- α-GeS: r2SCAN+D4 computed Kane parameter E<sub>p</sub> for the transition across the lowest direct bandgap 0.16 eV
- NiPtO2 (space group Pmna): Meep, on r2SCAN+U with the gap of HSE06 ER of the wire-grid polarizer (WGP) at 365 nm 14.0 dB, wire-grid polarizer transmittance at 365 nm 76 %
- Nb<sub>3</sub>NiBiPb<sub>3</sub>O<sub>13</sub> (space group Pc), temperature: 300: Boltzmann equation in r2SCAN average frequency-normalised phonon broadening at 300 K at the r2SCAN level 6.1 %, r2SCAN coherence fraction κ<sub>C</sub>/(κ<sub>P</sub> + κ<sub>C</sub>) at 300 K 70 %
- Y<sub>2</sub>S<sub>3</sub>(40-5) (space group C2/m): DFT (r2SCAN) surface energy 0.55 J/m²